Simulation summary

Compound & Symmetry & System & Method & Remark & Result \\
\hline
hafnium gallium nitride (Hf2GaN) & R-3m, rhombohedral & Zr_Hf defect, 1 in every 14 substituted & optB88-vdW & - & electronic density of states near the Fermi level (within about 0.4 eV) 0.351 states/eV per atom \\
intermetallic ScHf3Zn8 & P3m1, trigonal & neutral v_Hf defect (next to 4 Hf and 12 Zn), 36-atom supercell & r2SCAN+SOC & - & electronic density of states near the Fermi level (within about 0.4 eV) 0.746 states/eV per atom \\
Heusler TaCo2Al & - & Sc_Ta defect, 1 in every 8 substituted & r²SCAN & - & electronic density of states near the Fermi level (within about 0.4 eV) 0.274 states/eV per atom; spin polarization around the Fermi energy 93.51 %; total magnetization of the cell 14 Bohr magnetons; maximum spin magnetic moment on a single atom 1.113 Bohr magnetons \\
CaCu2Sb2O4Se2 & I4/mmm, tetragonal & neutral v_Cu defect, 44-atom supercell & HSE06+D3(BJ) & - & electronic density of states near the Fermi level (within about 0.4 eV) 0.276 states/eV per atom \\
intermetallic Hf2Pt3Ni3 & P6_3/mmc, hexagonal & neutral v_Ni defect, 48-atom supercell & r²SCAN & - & electronic density of states near the Fermi level (within about 0.4 eV) 0.216 states/eV per atom \\
Co2AsTe2 & - & Al_As defect in a sheet, 1 in every 7 substituted & r2SCAN+SOC & - & electronic density of states near the Fermi level (within about 0.4 eV) 0.513 states/eV per atom \\
intermetallic Nb5Co4Ru2Pt & Imm2, orthorhombic & - & r²SCAN & - & electronic density of states near the Fermi level (within about 0.4 eV) 0.897 states/eV per atom \\
Mg2LaSi2 & I4/mmm & As substituting for Si, 4.17% As & SG4 & - & electronic density of states near the Fermi level (within about 0.4 eV) 0.425 states/eV per atom \\
Ti2Ir2Co2ZnGa & P-4m2, tetragonal & W_Ti defect (site 2 of 2), 1 in every 8 substituted & r2SCAN+rVV10 & - & electronic density of states near the Fermi level (within about 0.4 eV) 0.341 states/eV per atom; spin polarization around the Fermi energy 63.01 %; total magnetization of the cell 6.365 Bohr magnetons; maximum spin magnetic moment on a single atom 1.252 Bohr magnetons \\
hafnium titanium niobium nitride (HfTi4NbN6) & P4mm, tetragonal & Pb_Hf defect, 1 in every 4 substituted & r2SCAN+SOC & - & electronic density of states near the Fermi level (within about 0.4 eV) 0.352 states/eV per atom \\
TaSnSe2 & P63/mmc & - & optB86b-vdW & doubtful & electronic density of states near the Fermi level (within about 0.4 eV) 0.414 states/eV per atom \\
intermetallic BaMgAg2In & I-4m2, tetragonal & Cs_Ba defect, 1 in every 5 substituted & HSE06 & - & electronic density of states near the Fermi level (within about 0.4 eV) 0.460 states/eV per atom \\
Hf2ZrC2N & P3m1, trigonal & Nb_Hf defect (next to 3 C and 3 N), 1 in every 8 substituted & LDA & - & electronic density of states near the Fermi level (within about 0.4 eV) 0.213 states/eV per atom \\
intermetallic PtPd14Bi & Amm2, orthorhombic & neutral v_Pd defect (site 5 of 7), 32-atom supercell & r2SCAN+rVV10+SOC & - & electronic density of states near the Fermi level (within about 0.4 eV) 1.387 states/eV per atom \\
barium yttrium palladium oxide (Ba2YPdO6) & Fm-3m, cubic & - & vdW-DF2 & doubtful: the average over energy may be far from the value at the Fermi level itself, and can even change the other way & electronic density of states near the Fermi level (within about 0.4 eV) 0.802 states/eV per atom \\
CaMg5Ga2 & Immm & Si substituting for Ga, 1 in 6 & AM05 & - & electronic density of states near the Fermi level (within about 0.4 eV) 0.381 states/eV per atom \\